DFT results

HSE06 hybrid DFT run on near-interface Si dangling bond with three C back-bonds at nitrided SiO2 on polar-face 4H-SiC, 0.7 Å into the 4H-SiC from interface 1, the Si face, (0001), of 4H-SiC against nitrided SiO2, total charge +1, reaction: Si-H → bare Si + H on a nearby anion (remark: one path at one site in one model; this method missed its lab check) finished: energy of the transition state relative to the neutral passivated site alone and a hole at the valence edge of 4H-SiC = 1.36 eV, energy of the final state relative to the neutral passivated site alone and a hole at the valence edge of 4H-SiC = 0.39 eV